Q: What does PBE give for the Al2 As2 In3 Sb3 (100) surface [Imm2, #44] (4.4-Å-thick slab)?
A: The surface energy is 0.36 J/m².

Q: What does PW91 give for the (100) surface of CuAs2 [Pnnm] (7.1 Å film) (remark: doubtful: it includes the strain energy of another functional's geometry)?
A: The surface energy is 0.70 J/m².

Task: estimate the r2SCAN+rVV10 result for the Al2 Cu1 (112̄0) surface [P3̄m1, #164] (7.1-Å-thick slab) (remark: doubtful: it includes the strain energy of another functional's geometry).
Answer: surface energy 1.38 J/m²

Q: What does EAM (force field) give for the bcc iron (110) surface [Im3̄m, #229] (10.0-Å-thick slab)?
A: The surface energy is 1.43 J/m².
In the lab, Fe (Im-3m) shows a mean surface energy of 1.95 J/m².

Q: What does PET-OMat-S (machine-learned potential) give for the ordered InP₀.₅As₀.₅ (112̄0) surface [R3m, #160] (10.7-Å-thick slab)?
A: The surface energy is 0.50 J/m².

Q: What does PET-OMat-S (machine-learned potential) give for the Ni2 Si2 Y1 (100) surface [I4/mmm, #139] (3.9-Å-thick slab)?
A: The surface energy is 1.65 J/m².

Task: estimate the r²SCAN result for the (111) surface of Na2Te [Fm-3m] (16.4 Å film) (remark: doubtful: it includes the strain energy of another functional's geometry).
Answer: surface energy 0.21 J/m²

Task: estimate the PBEsol result for the Ag2 Cd1 Li1 (110) surface [Fm3̄m, #225] (4.6-Å-thick slab).
Answer: surface energy 0.80 J/m²